First-principles data

N12-SX predicts that a neutral tellurium-on-selenium antisite defect (site 1 of 5) in InGa7Te3Se5 (space group P3m1) (48-atom cell) has a theoretical widest gap near the Fermi level of 1.038 eV and a theoretical gap between filled and empty levels of 1.038 eV.
PBEsol predicts that Ti2V4Pd3 (space group Fmm2) has a theoretical band gap of 0.0 eV.
WC gives Na2LiWO3F3 (space group R3) (remark: doubtful: it includes the strain energy of another functional's geometry) a formation energy of -2.6 eV per atom.
LDA gives Sn2ZrTiO6 (space group I4mm) (remark: doubtful) an electron effective mass of 0.99 electron masses.
r2SCAN predicts that a Ba5Mg(110) slab (space group P4/mmm) (6.1 Å film) has a work function of 2.3 eV.
LDA gives a nanosheet of WMoVSe6 (space group Cm) (2 layers) a density of states within about 0.2 eV of the Fermi level of 0.435 states/eV per atom, a spin polarisation near the Fermi level of -9.04 % and a largest spin moment on one atom of 0.406 μB.
HISS gives Co substituting for Ir in Mg3Y3Ir2Al (space group P31m) (1 in 6) a density of states within about 0.4 eV of the Fermi level of 0.488 states/eV per atom.
PBEsol gives Ti3CrCN3 (space group R3m) a formation energy of -1.3 eV per atom.
HSE12s predicts that a BaSrNCl(11-20) slab (space group R3m) (15.7 Å film) has a theoretical band gap of 1.7 eV.
As measured, undoped ZnTe (zincblende, F-43m) has a band gap of 2.28 eV (300 K). HSE06+D3(BJ) gives a neutral zinc-on-tellurium antisite defect in ZnTe (space group P-3m1) (36-atom cell) a theoretical widest gap near the Fermi level of 1.110 eV and a theoretical gap between filled and empty levels of 0.000 eV.
HSE06 gives a neutral La interstitial in LaAgCuGe2 (space group I-4m2) (25-atom cell, from the pure elements) (remark: doubtful: it includes the strain energy of another functional's geometry) a formation energy of 4.3 eV.
optB88-vdW predicts that a (100)-cut slab of CaMg2Cu4 (about 8 Å thick (on the ordered crystal's own axes), with Ag for the outermost Cu) has a work function of 4.0 eV.
HSE06 predicts that a V8Cr(100) slab (space group I4/mmm) (8.8 Å film) (remark: doubtful: it includes the strain energy of another functional's geometry) has a surface energy of 2.5 J/m².
LDA predicts that an antimony substitutional on germanium (site 1 of 2) in ZrTiGe2O8 (space group Cmm2) (1 in 4) (remark: doubtful) has a net spin moment of the cell of 0.349 μB and a largest spin moment on one atom of 0.150 μB.
PBEsol predicts that Nb4MoNi (space group P4/mmm) has a density of states within about 0.4 eV of the Fermi level of 0.994 states/eV per atom, a shear modulus (Hill average) of 54.48 GPa, a Young's modulus (Hill average) of 150.1 GPa, an elastic constant C11 of 293.9 GPa, an elastic constant C12 of 189.7 GPa and an elastic constant C13 of 151.2 GPa.
vdW-DF2 gives Pb2GeBr6 (space group P-31m) a theoretical band gap of 2.2 eV.